Simulation summary

HSE06 predicts that the (0 1 1) C5H6O6U surface [P21/c, #14] (O-terminated, with a half-occupied layer of O and H beneath, from the bulk band edges) has an ionization potential (IP) of 8.79 eV.
r2SCAN predicts that the (10-10) VAlLa3S7 surface [P63, #173] (S-terminated, with S and La beneath, from the bulk band edges) has an ionization potential (IP) of 4.80 eV.
r2SCAN predicts that the (1 0 0) B2SeS2 surface [I41md, #109] (terminated by B (out of BS), with S (out of BS) and B2Se2S2 beneath, from the bulk band edges) has an ionization potential (IP) of 6.09 eV.
HSE06 predicts that the (0 0 1) alpha-Al2SrO4 surface (O-terminated, with Al beneath, from the bulk band edges) has an ionization potential (IP) of 8.54 eV.
HSE06 predicts that the (10-11) surface of beta-LaSc3(BO3)4 [R32] (ending in O over O and B, from the bulk band edges) has an ionization potential (IP) of 7.62 eV.
r2SCAN+rVV10 predicts that the (2 0 -1) C6H2Cl3OTl surface [C2/c, #15] (Cl-terminated, with TlHOCl beneath, from the bulk band edges) has an ionization potential (IP) of 5.09 eV.
r2SCAN+rVV10 gives the (1 1 1) rock salt CsH surface (terminated by a half-occupied layer of Cs, with H beneath, from the bulk band edges) an ionization potential (IP) of 1.94 eV.
r2SCAN+rVV10 gives the (1 0 -1) C3H4KN7O surface [P21, #4] (terminated by a half-occupied layer of H, with CN2 beneath, from the bulk band edges) an ionization potential (IP) of 6.37 eV.